Calculated properties

GaSb (F-43m), recoiling Ga atom, bonded to 4 Sb, 144-atom cell at 0 K, kicked along [0.34 0.92 -1], 49° from pointing at a bonded neighbour, on a line that passes 1.1 Å from the Ga atom 4.2 Å ahead, one trajectory after a recoil of 6.91 eV by PBEsol on r2SCAN geometries (remark: not checked against measurements) => potential energy over the perfect crystal's (at the trajectory's highest frame) 5.21 eV
Bi monomer on monolayer MoTe2 by HSE06+D3(BJ)//r2SCAN+rVV10 (remark: the same calculation in r2SCAN+rVV10 missed its lab check on metal adatoms) => adsorption energy from the free atom (negative if bound) -0.670 eV
amorphous In-Ga-O with In:Ga = 2:1, O atom (bonded to 3 In and 1 Ga at 1.92 to 2.42 Å), no defects, quench #7 by r2SCAN (remark: such values missed their lab check; a learned potential made the glass; the sign means little, as η is near 1) => quadrupole coupling C_Q of ¹⁷O 2.05 MHz, field-gradient asymmetry η 0.92
monoclinic ZrO2 (P21/c, #14), N_{O}–Ge_{Zr}, energetically preferred configuration in each charge state by DD-r2SCAN (remark: not checked against measurements) => lowest principal value of the elastic dipole (positive if it expands the crystal) (charge -1, Fermi level at the valence band top) -12.7 eV, middle principal value of the elastic dipole (positive if it expands the crystal) (charge -1, Fermi level at the valence band top) 3.5 eV, highest principal value of the elastic dipole (positive if it expands the crystal) (charge -1, Fermi level at the valence band top) 8.4 eV
the reactant complex of the gas-phase addition W((CH3)3CN)2(N(CH3)2)2 + N2H4 → W((CH3)3CNH)((CH3)3CN)(N(CH3)2)2(NH2NH), singlet by ωB97X-D3(BJ) => entropy at 298 K and 1 bar relative to the separated reactants -157.4 J/(mol K), total Hirshfeld charge on the first reactant's atoms 0.05 e
hydroxylated α-Al2O3(0001), with 15.3 bridging OH per nm², reaction O-H* + (O)2WF4* → (O)3WF3* + HF (later ligand exchange; following O-H* + WF6 → O-WF5* + HF and then O-H* + O-WF5* → (O)2WF4* + HF; the grafted W is bonded to two O and one OH of the surface), 1.37 nm² cell by r2SCAN+rVV10 (remark: not checked against measurements) => reaction energy (to the separated products) 1.06 eV, reaction energy (to the separated products, at the best site found) 0.94 eV, reaction energy (to the adsorbed products, before desorption) 0.51 eV, desorption energy of the gaseous product 0.55 eV
alpha-quartz SiO2 (P3221, #154), Zr_{Si}–S_{O}, energetically preferred configuration in each charge state by DD-r2SCAN (remark: depends on the cell's size; not checked against measurements) => pressure coefficient of the transition level's height above the valence band (+2/+1) 69 meV/GPa, pressure coefficient of the transition level's depth below the conduction band (+2/+1) 60 meV/GPa
diamond cubic Si (Fd-3m), As on Si's site next to Pt on Si's site, in its lowest form at each charge by HSE06 => transition level above the valence band top at a hydrostatic volume change of -1.5% (+1/0) 0.608 eV, transition level above the valence band top at a hydrostatic volume change of +1.5% (+1/0) 0.603 eV, transition level above the valence band top at -2% biaxial strain in the (001) plane in the most favourable orientation (+1/0) 0.460 eV, transition level above the valence band top at +2% biaxial strain in the (001) plane in the most favourable orientation (+1/0) 0.340 eV, transition level above the valence band top at -1% strain under uniaxial stress along [110] in the most favourable orientation (+1/0) 0.501 eV, transition level above the valence band top at +1% strain under uniaxial stress along [110] in the most favourable orientation (+1/0) 0.579 eV